Calculated properties

[rev-vdW-DF2] HfZrMoTe₆ in P3m1, #156: ΔHf = -0.6 eV/atom
[HSE06 hybrid DFT] CoFe₇ in Fm-3m, #225 (remark: doubtful: it includes the strain energy of another functional's geometry): ΔHf = 0.1 eV/atom
[DFT (PBEsol)] Rh₂Pt₇ in P-31m, #162: ΔHf = 0.0 eV/atom
[DFT (PBEsol)] Ta₃CrW₂C₃ in P3m1, #156: ΔHf = -0.4 eV/atom
[DFT-LDA] RhSn₂ in Fddd, #70 (remark: doubtful: it includes the strain energy of another functional's geometry): ΔHf = -0.4 eV/atom
[revTPSS] Tl₂ZnS₂ in Ibam, #72 (remark: doubtful: it includes the strain energy of another functional's geometry): ΔHf = -0.4 eV/atom
[DFT (PBEsol)] Sn₂TiGe₃Se₁₂ in P1, #1: ΔHf = -0.3 eV/atom
[DFT-LDA] Al₃PAs₂ in I-4m2, #119: ΔHf = -0.5 eV/atom
[PET-OMAD-S (machine-learned potential)] Ti2W3 in R-3m: ΔHf = -0.1 eV/atom
[DFT-LDA] U₂PN₂ in I4/mmm, #139 (remark: doubtful): ΔHf = -1.4 eV/atom
[MACE-MPA-0 (machine-learned potential)] FeCo3Ni in P21/m: ΔHf = 0.0 eV/atom
[r2SCAN meta-GGA] Na₂AlBO₄ in I-4, #82: ΔHf = -2.6 eV/atom
[PET-OMat-S (machine-learned potential)] In₅AlNAs₅ in Cm, #8: ΔHf = -0.2 eV/atom
[DFT-LDA] MoCu4 in I4/m (remark: doubtful: it includes the strain energy of another functional's geometry): ΔHf = 0.3 eV/atom
[RPA@r2SCAN] AgZnPO₄ in I-4, #82: ΔHf = -1.8 eV/atom
[PET-OMat-S (machine-learned potential)] Ni₆Cu₂Zn in Fmmm, #69: ΔHf = 0.0 eV/atom
[DFT (PBEsol)] Rh₅Ni₃ in I-4m2, #119: ΔHf = 0.1 eV/atom
[PET-OMat-S (machine-learned potential)] Co₄RuAl₃ in P4mm, #99: ΔHf = -0.2 eV/atom
[DFT-LDA] LiHfPd₂ in Fm-3m, #225: ΔHf = -0.6 eV/atom
[HSE06 hybrid DFT] YTaGe in I4/mmm, #139 (remark: doubtful: it includes the strain energy of another functional's geometry): ΔHf = -0.7 eV/atom
[r2SCAN+rVV10] NbIrCo in P6₃/mmc, #194: ΔHf = -0.4 eV/atom
[PET-OMat-S (machine-learned potential)] Fe₁₀CoPd in P-1, #2: ΔHf = 0.0 eV/atom
[r2SCAN+D3(BJ)] InGaS₃ in R3m, #160: ΔHf = -0.7 eV/atom
[HSE06 hybrid DFT] RbCoC₄O₄ in I-4, #82: ΔHf = -0.8 eV/atom